Computed values

r²SCAN+D4 gives AuTlSe2 (I-4m2) a volume of 25.4 Å³/atom.